First-principles data

[r2SCAN+rVV10] C₈H₁₂N₂NiO₄S (Pmc2₁, no. 26): elastic constant C11 = 145 GPa, elastic constant C12 = 28.7 GPa, elastic constant C13 = 23.2 GPa, elastic constant C22 = 52.7 GPa, elastic constant C23 = 26.0 GPa, elastic constant C33 = 54.7 GPa
[DFT-r2SCAN] C15 LaPt2 (Fd-3m): elastic constant C11 = 223 GPa, elastic constant C12 = 123 GPa, elastic constant C44 = 75.2 GPa
[DFT-r2SCAN] LiCaGe (Pnma): elastic constant C11 = 71.3 GPa, elastic constant C12 = 23.7 GPa, elastic constant C13 = 21.5 GPa, elastic constant C22 = 81.8 GPa, elastic constant C23 = 28.9 GPa, elastic constant C33 = 63.1 GPa
[DFT-r2SCAN] BiLaO₂Sc (Cmcm, no. 63) (remark: elastically unstable): elastic constant C11 = 151 GPa, elastic constant C12 = 34.1 GPa, elastic constant C13 = 44.3 GPa, elastic constant C22 = 96.5 GPa, elastic constant C23 = 34.5 GPa, elastic constant C33 = 161 GPa
[DFT-r2SCAN] CaRh2Sn (Fm-3m): elastic constant C11 = 198 GPa, elastic constant C12 = 97.2 GPa, elastic constant C44 = 64.6 GPa
[DFT-r2SCAN] InSr₁₂Zn₅ (Immm, no. 71): elastic constant C11 = 32.7 GPa, elastic constant C12 = 10.9 GPa, elastic constant C13 = 14.3 GPa, elastic constant C22 = 34.1 GPa, elastic constant C23 = 10.9 GPa, elastic constant C33 = 37.9 GPa
[DFT-r2SCAN] BaCaF₁₀Sc₂ (I4/mmm, no. 139): elastic constant C11 = 179 GPa, elastic constant C12 = 65.6 GPa, elastic constant C13 = 77.4 GPa, elastic constant C33 = 164 GPa, elastic constant C44 = 36.0 GPa, elastic constant C66 = 45.5 GPa
[DFT-r2SCAN] AuPd₂Sc (Pmmn, no. 59): elastic constant C11 = 242 GPa, elastic constant C12 = 101 GPa, elastic constant C13 = 115 GPa, elastic constant C22 = 240 GPa, elastic constant C23 = 117 GPa, elastic constant C33 = 221 GPa
[DFT-r2SCAN] Au₂Cu₃Si (Cm, no. 8): elastic constant C46 = 1.2 GPa
[DFT-r2SCAN] AlCaInS₄ (Cmcm, no. 63): elastic constant C44 = 7.7 GPa, elastic constant C55 = 10.9 GPa, elastic constant C66 = 14.5 GPa
[DFT-r2SCAN] Ag₂Au₃Mg₂ (C2/m, no. 12): elastic constant C44 = 51.7 GPa, elastic constant C55 = 32.3 GPa, elastic constant C66 = 48.3 GPa, elastic constant C15 = -13.5 GPa, elastic constant C25 = -1.5 GPa, elastic constant C35 = 16.2 GPa
[r2SCAN+U] BaF₆InMo (P3̄, no. 147): elastic constant C11 = 82.2 GPa, elastic constant C12 = 47.3 GPa, elastic constant C13 = 21.7 GPa, elastic constant C33 = 19.5 GPa, elastic constant C44 = 8.8 GPa, elastic constant C14 = -0.8 GPa
[r2SCAN+U] FeO₇P₂ (P2₁, no. 4): elastic constant C44 = 49.2 GPa, elastic constant C55 = 20.2 GPa, elastic constant C66 = 49.4 GPa, elastic constant C15 = -6.5 GPa, elastic constant C25 = -9.3 GPa, elastic constant C35 = -3.8 GPa
[DFT-r2SCAN] Mg2Pd2Si (C2/c): elastic constant C11 = 170 GPa, elastic constant C12 = 72.8 GPa, elastic constant C13 = 72.7 GPa, elastic constant C22 = 118 GPa, elastic constant C23 = 76.6 GPa, elastic constant C33 = 96.1 GPa
[DFT-r2SCAN] GePd₅ (Cmmm, no. 65): elastic constant C44 = 71.3 GPa, elastic constant C55 = 34.0 GPa, elastic constant C66 = 80.7 GPa
[DFT-r2SCAN] CuF₆Mg (R3̄, no. 148): elastic constant C11 = 72.1 GPa, elastic constant C12 = 3.0 GPa, elastic constant C13 = 37.7 GPa, elastic constant C33 = 103 GPa, elastic constant C44 = 53.0 GPa, elastic constant C14 = -23.4 GPa
[DFT-r2SCAN] TaZn₈ (I4/mmm, no. 139): elastic constant C11 = 178 GPa, elastic constant C12 = 82.5 GPa, elastic constant C13 = 84.1 GPa, elastic constant C33 = 168 GPa, elastic constant C44 = 60.9 GPa, elastic constant C66 = 35.1 GPa
[r2SCAN+rVV10] Ba9La2S12 (C2/m): elastic constant C44 = 32.8 GPa, elastic constant C55 = 32.8 GPa, elastic constant C66 = 23.9 GPa, elastic constant C15 = 10.1 GPa, elastic constant C25 = -10.0 GPa, elastic constant C35 = 0.0 GPa
[DFT-r2SCAN] Sc5ZrNi4 (P4/mmm): elastic constant C11 = 170 GPa, elastic constant C12 = 70.1 GPa, elastic constant C13 = 69.2 GPa, elastic constant C33 = 150 GPa, elastic constant C44 = 48.7 GPa, elastic constant C66 = 41.2 GPa
[DFT-r2SCAN] CuS₃TlZr (Cmcm, no. 63): elastic constant C11 = 119 GPa, elastic constant C12 = 23.2 GPa, elastic constant C13 = 19.3 GPa, elastic constant C22 = 56.6 GPa, elastic constant C23 = 21.7 GPa, elastic constant C33 = 146 GPa
[DFT-r2SCAN] Al₃Ca₄Ge (Pmm2, no. 25): elastic constant C44 = 21.2 GPa, elastic constant C55 = 32.6 GPa, elastic constant C66 = 38.0 GPa
[DFT-r2SCAN] Ca₃Cu₂O₆Sr (Cm, no. 8): elastic constant C46 = 14.4 GPa
[r2SCAN+U] F₆FeY (R3̄, no. 148): elastic constant C15 = -5.0 GPa
[DFT-r2SCAN] Al₄Ge₂NiSc₂ (I4/mmm, no. 139): elastic constant C11 = 195 GPa, elastic constant C12 = 51.1 GPa, elastic constant C13 = 57.2 GPa, elastic constant C33 = 220 GPa, elastic constant C44 = 57.9 GPa, elastic constant C66 = 68.4 GPa
[DFT-r2SCAN] Ba2Pt6SnB (R-3m): elastic constant C11 = 141 GPa, elastic constant C12 = 84.7 GPa, elastic constant C13 = 111 GPa, elastic constant C33 = 180 GPa, elastic constant C44 = 47.6 GPa, elastic constant C14 = -9.4 GPa
[DFT-r2SCAN] GeMnNi₆ (P4/mmm, no. 123): elastic constant C11 = 348 GPa, elastic constant C12 = 82.8 GPa, elastic constant C13 = 158 GPa, elastic constant C33 = 279 GPa, elastic constant C44 = 128 GPa, elastic constant C66 = 49.9 GPa
[r2SCAN+rVV10] InLa₃Te₂ (Immm, no. 71): elastic constant C11 = 82.1 GPa, elastic constant C12 = 11.9 GPa, elastic constant C13 = 62.0 GPa, elastic constant C22 = 139 GPa, elastic constant C23 = 12.6 GPa, elastic constant C33 = 89.6 GPa
[r2SCAN+rVV10] Ba3Sr3Sb4As2 (P-62m): elastic constant C11 = 59.6 GPa, elastic constant C12 = 28.3 GPa, elastic constant C13 = 21.1 GPa, elastic constant C33 = 62.5 GPa, elastic constant C44 = 23.1 GPa
[DFT-r2SCAN] Y3RhZn2 (Cmmm): elastic constant C11 = 133 GPa, elastic constant C12 = 49.2 GPa, elastic constant C13 = 54.6 GPa, elastic constant C22 = 136 GPa, elastic constant C23 = 55.9 GPa, elastic constant C33 = 117 GPa
[r2SCAN+rVV10] C₂₂H₃₄MnN₆O₁₂ (P1̄, no. 2): elastic constant C45 = 2.3 GPa, elastic constant C46 = 1.8 GPa, elastic constant C56 = 0.4 GPa
[DFT-r2SCAN] AlBiO₈P₂ (C2/m, no. 12): elastic constant C44 = 87.5 GPa, elastic constant C55 = 67.2 GPa, elastic constant C66 = 64.9 GPa, elastic constant C15 = -35.2 GPa, elastic constant C25 = -17.6 GPa, elastic constant C35 = 2.8 GPa
[DFT-r2SCAN] CNV₄ (C2/m, no. 12): elastic constant C11 = 402 GPa, elastic constant C12 = 153 GPa, elastic constant C13 = 181 GPa, elastic constant C22 = 486 GPa, elastic constant C23 = 96.1 GPa, elastic constant C33 = 465 GPa